Computed values

## hexagonal HfVN2 [P-6m2, #187], (11-20) slab, 5.3-Å-thick slab
DFT (LDA) results
remark: doubtful: it includes the strain energy of another functional's geometry
surface energy σ: 1.82 J/m²

## orthorhombic WMo2 [Cmcm, #63], (001) slab, 6.7-Å-thick slab
DFT (LDA) results
remark: doubtful: it includes the strain energy of another functional's geometry
surface energy σ: 3.60 J/m²

## orthorhombic ordered Ga0.5Al0.5N [Pmn21, #31], (100) slab, 6.3-Å-thick slab
PET-MAD-S 1.6 (machine-learned potential) results
surface energy σ: 2.18 J/m²

## trigonal Cs2NaBr3 [P-3m1, #164], (11-20) slab, 9.5-Å-thick slab
DFT-PBE results
remark: doubtful: it includes the strain energy of another functional's geometry
surface energy σ: 0.10 J/m²

## Zn3SeTe2 [P3m1], (11-20) surface, 6.4 Å film
PBEsol+D3 results
surface energy σ: 0.55 J/m²

## orthorhombic Fe2CoNi [Pmmm, #47], (110) slab, 8.2-Å-thick slab
DFT-PBEsol results
remark: doubtful: it includes the strain energy of another functional's geometry
surface energy σ: 2.76 J/m²

## trigonal ordered Mg0.5Cd0.5S0.5Se0.5 [P3m1, #156], (11-20) slab, 12.5-Å-thick slab
PBE+D3(BJ) results
surface energy σ: 0.60 J/m²

## orthorhombic Ta2O5 [Cmmm, #65], (010) slab, 13.0-Å-thick slab
DFT-PBEsol results
surface energy σ: 0.74 J/m²

## monoclinic YSc4N5 [C2/m, #12], (100) slab, 18.8-Å-thick slab
DFT-PBE results
surface energy σ: 2.78 J/m²

## Cr2C [P-3m1], (10-10) surface, 4.9 Å film
SevenNet-l3i5 (machine-learned potential) results
surface energy σ: 3.08 J/m²

## rhombohedral PbSnS2 [R-3m, #166], (11-20) slab, 8.4-Å-thick slab
SCAN results
remark: doubtful: it includes the strain energy of another functional's geometry
surface energy σ: 0.20 J/m²

## trigonal CaAl2Si2 [P-3m1, #164], (11-20) slab, 4.2-Å-thick slab
PBEsol+D3 results
surface energy σ: 1.14 J/m²

## hexagonal Ti [P6/mmm, #191], (10-10) slab, 6.6-Å-thick slab
MEAM (force field) results
surface energy σ: 2.79 J/m²
observed: Ti (P63/mmc): mean surface energy 1.7 J/m²

## tetragonal Pd4Se [P-421c, #114], (001) slab, 8.5-Å-thick slab
DFT-r2SCAN results
surface energy σ: 1.27 J/m²

## FeB-type TiSi [Pnma], (100) surface, 9.7 Å film
optB86b-vdW results
remark: doubtful: it includes the strain energy of another functional's geometry
surface energy σ: 2.67 J/m²

## MnP-type CrP, (100) slab, 10.6-Å-thick slab
DFT-r2SCAN results
remark: doubtful: it includes the strain energy of another functional's geometry
surface energy σ: 2.72 J/m²